Ba2SrAu6 (P-31m), neutral O at an interstitial site, 27-atom cell, from the pure elements | mBEEF (remark: doubtful: it includes the strain energy of another functional's geometry) | defect formation energy: -2.1 eV
Cu3Zn (C2/m), neutral Cu vacancy (site 1 of 3), 32-atom cell, Zn-rich | DFT (PBEsol) | defect formation energy: 1.0 eV
Ta2CrB6 (P6/mmm), neutral Cr vacancy, 36-atom cell, from the pure elements | hybrid DFT (HSE06) (remark: doubtful: it includes the strain energy of another functional's geometry) | defect formation energy: 0.9 eV
Hf2Fe7 (C2/m), neutral O at an interstitial site, 36-atom cell, Hf-rich | optPBE-vdW (remark: doubtful: it includes the strain energy of another functional's geometry) | defect formation energy: -3.1 eV
Hg6ZnSe3Te4 (Cm), neutral Se on the Hg site (site 5 of 6), 42-atom cell, from the pure elements | PET-OMAD-S (machine-learned potential) | defect formation energy: 1.2 eV
MgScIrPt (P4mm), neutral Ir vacancy, 32-atom cell, from the pure elements | hybrid DFT (HSE06) (remark: doubtful: it includes the strain energy of another functional's geometry) | defect formation energy: 2.0 eV
Ca3Ni8In (R3m), neutral Ni vacancy (site 1 of 4), 36-atom cell, from the pure elements | MACE-MPA-0 (machine-learned potential) | defect formation energy: 1.1 eV
PbC4O4 (lead squarate) (I41/amd), neutral C vacancy (2-fold site), 36-atom cell, from the pure elements | MACE-MPA-0 (machine-learned potential) | defect formation energy: 1.2 eV
Hf2Ta2C3N (Pmmm), neutral C on the N site, 32-atom cell, from the pure elements | PET-OMat-S (machine-learned potential) | defect formation energy: 1.2 eV
YSc2Al (P4/mmm), neutral Al vacancy, 32-atom cell, from the pure elements | hybrid DFT (HSE06) (remark: doubtful: it includes the strain energy of another functional's geometry) | defect formation energy: 3.5 eV
La14AlSn (P4/mmm), neutral He at an interstitial site, 32-atom cell, from the pure elements | r²SCAN+SOC (remark: doubtful: it includes the strain energy of another functional's geometry) | defect formation energy: 1.2 eV
V4AuSiC2 (P-6m2), neutral C on the Si site, 32-atom cell, from the pure elements | DFT (r2SCAN) | defect formation energy: 2.6 eV
In3GaS3Se3 (R3), neutral S vacancy, 40-atom cell, from the pure elements | DFT (PBEsol) | defect formation energy: 1.9 eV
TaIrCoAl (P4mm), neutral Al vacancy, 32-atom cell, from the pure elements | SevenNet-0 (machine-learned potential) | defect formation energy: 2.6 eV
Ta2NbW3C6 (Cm), neutral W vacancy (site 2 of 3), 24-atom cell, from the pure elements | DFT (PBEsol) | defect formation energy: 5.3 eV
CoCN2 (cobalt carbodiimide) (P63/mmc), neutral C on the N site, 32-atom cell, from the pure elements | hybrid DFT (HSE06) (remark: doubtful: it includes the strain energy of another functional's geometry) | defect formation energy: 0.8 eV